crystal	method	r(Te-H) between the central atom and the ligand [Å]	r(Te-O) between the central atom and the ligand [Å]	intrinsic atomic orbital charge on the central Te [e]	central-atom Te charge from Bader charge analysis [e]
gaseous TeH(OSiMe3)	PBE0-D3(BJ)	1.666	1.950	0.47	0.80